Calculated properties

Mg3CdGe8 in R-3m / MACE-MPA-0 (machine-learned potential) / volume 21.6 Å³ per atom